With LAK ΔSCF on r²SCAN geometries, we obtain for a random atom in amorphous 1:1:2 indium-gallium-zinc oxide (defect-free) (remark: not checked against measurements; a learned potential made the glass) an O 1s core-level shift (CLS) averaged over 64 sites and referenced to the mean O binding energy in the defect-free film of -0.04 eV, a lowest O 1s core-level shift among 64 sites, relative to the mean O 1s binding energy of the defect-free film of -1.01 eV, a maximum ΔEB(O 1s) over 64 sites, referenced to the mean for O in the defect-free film of 1.50 eV, a 1-standard-deviation spread of the O 1s XPS chemical shift over 64 sites of 0.44 eV and an O 1s core-level binding energy shift relative to the O average in the defect-free film, averaged over the 5 sites bonded to 2 Ga and 1 Zn of 0.36 eV.
Calculations on the reaction Ru(cymene)(chd)* → Ru(cyclo[CH2CHCHCHCHCH])(cymene)* + H* on Ru(0001) precovered with 5.7 CO per nm² (1.59 nm² cell, chd: 1,3-cyclohexadiene, cymene: p-cymene) with rev-vdW-DF2 (remark: this method missed its lab check on clean surfaces' barriers; any barrier to entering the layer is left out) yield an Ea,app (from the gas-phase reactant) of -1.43 eV.
Calculations on Se on Si's site next to Zn on Si's site in diamond cubic Si in Fd-3m (charge +1, spin 1/2, about Cs symmetry, nucleus: Si with 4 Si at 2.35 to 2.37 Å, 2.35 Å from the atom with the most spin, mean of 2 alike) with DD-PBE0 on HSE06 geometries (remark: probably depends on the cell's size; the isotropic part lacks core polarization) yield a Si-29 contact hyperfine constant of -4.37 MHz and a silicon-29 dipolar hyperfine coupling constant (A∥ − A_iso)/2 of -4.54 MHz.
Calculations on the etch reaction SnF4(s) + 2 CH3CN(g) → SnF4(CH3CN)2(g) of SnF4 bulk phase in I4/mmm with ωB97M-V//r²SCAN+rVV10 (remark: only r2SCAN+rVV10 has a lab check's verdict) yield an overall reaction energy, normalised to the number of atoms removed of 0.65 eV.
Calculations on the reaction OH(surface) + 1/2 F2(g) → F(surface) + 1/2 O2(g) + 1/2 H2(g) on hydroxylated monoclinic ZrO2(001), with 7.5 bridging OH per nm², after replacing 5.6 OH per nm² by F (1.07 nm² cell) with rev-vdW-DF2//r²SCAN+rVV10 (remark: not checked against measurements) yield a mean reaction energy between zero coverage and this coverage of -0.68 eV.
With rev-vdW-DF2, we obtain for the band of the O-C stretch of CH3 bonded to O (the higher in wavenumber of 2 such; one mode per cell) at the reacting site after the step O-Hf(OMe)3* → O-HfH(OMe)2* + H2C=O (earlier: Hf(OMe)4 monomer binds at O-H and loses OMe as MeOH) on SiO2(101) (α-cristobalite, 4.9 single silanols/nm²) (slab model with a cell area of 1.6 nm²) (remark: the product may have lower forms) a mean length of the bonds involved in the stretch of 1.425 angstrom.
Calculations on TiSi2(s) formation via Ti(C6H6)2(g) + 4 SiH2I2(g) → TiSi2(s) + 2 C6H6(g) + 2 SiI4(g) + 4 H2(g) with ωB97M(2) with measured sublimation enthalpies and rev-vdW-DF2's formation energy of the solid (remark: the same calculation in ωB97M-V missed its lab check) yield an enthalpy change of the reaction at 298 K of -2.04 eV.
Calculations on the Cl–Zn complex (Cl_O–Zn_Ga) in beta-Ga2O3 (energetically preferred configuration in each charge state) with HSEsol (remark: not checked against measurements) yield a lowest diagonal component of the elastic dipole tensor in its principal axes, for charge state +2 and a Fermi level at the valence band edge (positive if it swells the crystal) of 6.3 eV, an elastic dipole tensor, middle principal component, q = +2, EF at VBM, positive if the defect expands the lattice of 18.2 eV and a largest principal value of the elastic dipole tensor in charge state +2 with the Fermi level at the VBM (positive for lattice expansion) of 20.2 eV.
Calculations on As on Si's site next to Cl on C's site in 4H-SiC in P63mc (4H polytype, charge -1, spin 1/2, on the hexagonal site of C and the hexagonal site of Si, about C1 symmetry, nucleus: C with 4 Si at 1.88 to 1.89 Å, 4.42 Å from the atom with the most spin) with PBEsol on HSE06 geometries yield an isotropic ¹³C hyperfine coupling constant of 26.9 MHz, a ¹³C anisotropic hyperfine parameter b (A∥ = a + 2b) of 1.05 MHz and a site spin magnetisation (Voronoi-cell integration) of 0.013 electrons.
With r2SCAN, we obtain for Ga on Zr's site in PbZrO3 in Pbam a number of singly occupied orbitals in the 0 charge state of 1 and a number of singly occupied orbitals in the -1 charge state of 0.0.
With r2SCAN, we obtain for a Ga atom (bonded to 5 O; 3.85 Å from the defect) at an O vacancy holding one H (charge -1; as H on metal; the missing O was bonded to 1 In, 1 Ga and 1 Zn; nearest metals In at 1.8 Å, Zn at 2.1 Å, Ga at 2.3 Å, In at 3.2 Å and In at 3.3 Å) in amorphous 2:3:1 indium-gallium-zinc oxide (remark: such values missed their lab check; a learned potential made the glass; it may ionize in a larger cell; metals trap two of the electrons, and in HSE06 such forms are almost never as stable as charge +1; includes a lasting rearrangement of the glass) a quadrupole interaction constant C_Q of the ⁷¹Ga nucleus of -12.2 MHz and an electric field gradient asymmetry parameter of 0.82.
Calculations on a free-standing 0.97 nm diameter [0001] nanowire of Pt2Al3 in P-3m1 (24 atoms per repeat, as Al14Pt10, 300 K, current along the wire) with PBEsol on rescaled r²SCAN geometries (remark: not checked against measurements) yield a ballistic conductance of 4.79 G₀, a ballistic conductance per unit cross-sectional area of 0.506 ×10¹⁵ S/m², a (G_bal/A)/(G_bal/A)_bulk of 1.53 and a CRTA conductivity divided by the bulk value at identical τ of 1.03.
Calculations on one impact of a neutral 50 eV Ar atom on bare Cu(111) (incident along the normal, on a line that passes 0.71 Å from Cu at the top and 1.90 Å from Cu at the top, slab at 0 K) with RPBE on r²SCAN geometries (remark: not checked against measurements; one trajectory, not a mean) yield an energy of the relaxed post-impact slab and all outgoing species at rest, relative to the initial slab plus the isolated projectile of 1.37 eV.
Calculations on the Mg–Si complex (Mg_Hf–Si_Hf) in ferroelectric orthorhombic HfO2 (q = -1, S = 1/2, approximately C1 symmetry) with DD-PBE0 on HSE06 geometries (remark: this charge is never the stable one; the electron may be partly the host's own) yield a sum of Hf atomic spin populations of -0.01 electrons, a sum of Mg atomic spin populations of 0.00 electrons, a sum of O atomic spin populations of 1.02 electrons and a sum of Si atomic spin populations of -0.01 electrons.
With DD-PBE0 + transition-state theory with r²SCAN prefactors, we obtain for interstitial H in a non-crystalline In-Hf-Zn mixed oxide (In:Hf:Zn = 3:1:2 by moles of metal) (mean of the samples) (remark: a learned potential made the glass; the activation energy is too high, to judge by measurements on In-Ga-Zn oxides) a log10(D [cm²/s]) (q = +1, T = 100 °C) of -18.8, a log10(D [cm²/s]) (q = +1, T = 200 °C) of -15.1, a log10(D [cm²/s]) (q = +1, T = 300 °C) of -12.7 and a log10(D [cm²/s]) (q = +1, T = 400 °C) of -11.1.
Calculations on an O atom (neighbours Zn at 2.09 Å (which has 4 O), In at 2.10 Å (7 O), In at 2.13 Å (5 O), In at 2.14 Å (6 O); 3.76 Å from the defect) at interstitial H (charge -1; as H on metal; nearest metals Zn at 1.7 Å, Zn at 1.8 Å, Ga at 3.1 Å, Zn at 3.1 Å and Ga at 3.2 Å) in amorphous 3:2:1 indium-gallium-zinc oxide with HSE06 on r²SCAN geometries (remark: such values missed their lab check; a learned potential made the glass; usually not the lowest form at this charge) yield a C_Q(¹⁷O) of 2.84 MHz and an electric field gradient asymmetry parameter of 0.80.
Calculations on interstitial Ag in amorphous InGaZnO4 (in charge state +1, EF = (E_VBM + E_CBM)/2, averaged over the most favourable site per cell) with HSE06 on r²SCAN geometries (remark: not checked against measurements; a learned potential made the glass) yield an incorporation energy relative to an isolated Ag atom of -2.35 eV.
With rev-vdW-DF2//r²SCAN+rVV10, we obtain for the reaction Hf(OCH3)2* + 2 F* → HfF2(OCH3)2(g) at the added Hf atom (originally bonded to 6 F) on HfF4(100) with an extra HfF4 formula unit (in-plane supercell area: 1.52 nm2) (remark: not checked against measurements) an energy change on desorption of the etch product of 1.91 eV.
With LAK on r²SCAN geometries, we obtain for Hf-doped GaAs (F-43m, 6.9×10²⁰ cm⁻³, 3.12% of Ga sites substituted) (periodically repeated neutral dopants, lattice constants fixed at the undoped r2SCAN values, no SOC) (remark: not checked against measurements; one dopant per cell can't show mixed charge states) a number of delocalized host-band carriers per dopant atom of 0.00.
With PBEsol with a finer k-mesh on r²SCAN+rVV10 geometries, we obtain for a metal–ferroelectric–metal stack (P4mm PbTiO3 (001) film, VN (001) electrodes, short-circuited) (16 cation planes thick, ending in TiO2 below and PbO above, rock-salt VN strained to fit the film, abrupt single-domain model, polarized away from the top interface) (remark: the same calculation in HSE06 missed its lab check; the electrode is strained by up to 5.3%; sensitive to the k-mesh; carriers spilled into the film in r2SCAN+rVV10, so barriers and fields reflect a pinned band edge, not the interface) an electron SBH at the interface on the tail side of the polarization vector of -0.13 eV, a conduction-band offset from the electrode Fermi level (P toward the interface) of -0.31 eV, an EF − EV at the interface that the polarisation points away from of 1.79 eV and an EF − EV at the interface that the polarisation points towards of 1.98 eV.
With PBEsol on HSE06 geometries, we obtain for P on Si's site next to Y on Zr's site in ZrSiO4 in I41/amd (charge +1, spin 1/2, about Cs symmetry, nucleus: Y with 8 O at 2.20 to 2.50 Å, part of the defect, 2.5 Å from the atom with the most spin) a site spin magnetisation (Voronoi-cell integration) of -0.003 electrons.
Calculations on the reaction Si-O + H2S → Si-SH + H-O of one molecule with one Si-O bond in amorphous SiO2 with one OH group per six Si atoms (Si36O75H6 model) (single typical site: bond length 1.61 Å, Si under attack with 4 O neighbors, departing O with 2 Si neighbors and a bond angle of 156°) with r²SCAN+rVV10 (remark: this method missed its lab check on reaction energies; the glass is a bond-switching model) yield a ΔrG at 25 °C and gas partial pressures of 1 bar each of 1.82 eV, a ΔrG at 400 °C and gas partial pressures of 1 bar each of 2.41 eV and a ΔrG at 900 °C and gas partial pressures of 1 bar each of 3.15 eV.
With rev-vdW-DF2, we obtain for an ordered monolayer of the phosphonic acid C18H39O3P (R-PO(OH)2 → RPO3H* + ½ H2, R = octadecyl) on bare θ-TaN(0001), ending in Ta (3.36 molecules per nm², 1 per cell) (remark: a packing that reacted further is lower, so the layer may not last) a total number of gauche linkages in the tails of 0 per cell, an average number of bonds anchoring the adsorbate to the surface of 3 per molecule and a mean bond length between adsorbate O and surface Ta of 2.27 angstrom.
With r²SCAN on HSE06 geometries, we obtain for the Hf–Hf complex (Hf_Y–Hf_Y) in cubic Y2O3 (charge -1, spin 1/2, on the Y site with 6 O at a mean 2.28 Å and the Y site with 6 O at a mean 2.28 Å, about C1 symmetry, nucleus: Y with 6 O at 2.28 to 2.36 Å, 3.84 Å from the atom with the most spin) (remark: hardly checked against measurements for such a metal; the orbital term is left out, and may be large; the isotropic part lacks core polarization) an isotropic hyperfine constant a of yttrium-89 of -25.6 MHz and a ⁸⁹Y dipolar hyperfine coupling constant T (A∥ = A_iso + 2T) of -1.60 MHz.